r2SCAN run on amorphous In-Ga oxide (In:Ga = 2:1), In atom (bonded to 6 O; 2.72 Å from the defect) at an O vacancy holding two H (charge +2; as one H on metal and a hydroxyl; the missing O was bonded to 2 In and 1 Ga; nearest metals Ga at 1.9 Å, In at 2.2 Å, In at 2.2 Å, In at 3.4 Å and In at 3.7 Å) (remark: such values missed their lab check, which had only other elements; a learned potential made the glass) finished: ¹¹⁵In nuclear quadrupole coupling constant (C_Q) = 275 MHz, asymmetry parameter η of the electric field gradient tensor = 0.52
LAK on r2SCAN geometries run on non-crystalline In–Ga–Zn oxide with [In]:[Ga]:[Zn] = 3:2:1, In atom (bonded to 5 O and 1 H; to 5 O without the defect; 2.17 Å from the defect) at interstitial H (charge -1; as H on metal; nearest metals In at 1.9 Å, In at 2.2 Å, In at 2.7 Å, In at 2.8 Å and Ga at 2.9 Å) (remark: such values missed their lab check, which had only other elements; a learned potential made the glass; usually not the lowest form at this charge) finished: ¹¹⁵In nuclear quadrupole coupling constant (C_Q) = -189 MHz
LAK on r2SCAN geometries run on non-crystalline In–Ga–Zn oxide with [In]:[Ga]:[Zn] = 4:1:1, In atom (bonded to 6 O; 3.97 Å from the defect) at an O vacancy holding one H (charge +1; as H on metal; the missing O was bonded to 2 In and 1 Ga; nearest metals Ga at 1.7 Å, In at 2.4 Å, In at 2.6 Å, In at 3.3 Å and In at 3.6 Å) (remark: such values missed their lab check, which had only other elements; a learned potential made the glass) finished: ¹¹⁵In nuclear quadrupole coupling constant (C_Q) = 279 MHz